Calculated properties

r2SCAN+rVV10 gives Ta2Nb2CN (space group P3m1, #156) a formation energy of -0.83 eV atom⁻¹.

DFT-HSE06 predicts that Al(Ge) in scandium germanide ScGe (space group C2/c, #15) (on 1 of 14 sublattice sites) (remark: doubtful: it includes the strain energy of another functional's geometry) has a ΔE_sub of 0.65 eV.